1. VMnNi2Sb2 (R3m): r2SCAN+rVV10 mass per unit volume 7.72 g cm⁻³, energy above the convex hull of competing phases 10 meV per atom, cohesive energy (E_coh) 4.29 eV atom⁻¹, total DOS at the Fermi energy 0.62 per eV per atom
2. orthorhombic CsSrInSe3 (Cmcm): r2SCAN+rVV10 mass per unit volume 4.55 g cm⁻³, cohesive energy (E_coh) 3.76 eV atom⁻¹